First-principles data

We ran DD-PBE0 on HSE06 geometries on Al on Ga's site next to a vacancy of Ga in wurtzite GaN (P63mc) (charge -2, spin 1/2, about C1 symmetry, nucleus: N with 4 Ga at 1.94 to 1.96 Å, 2.97 Å from the atom with the most spin) and found that its isotropic ¹⁴N hyperfine coupling a is 4.57 MHz, its axial ¹⁴N hyperfine coupling b (A∥ = a + 2b) is 2.13 MHz, its quadrupole coupling eQVzz/h of ¹⁴N is -0.05 MHz and its net spin on the atom (in its Voronoi cell) is 0.037 electrons.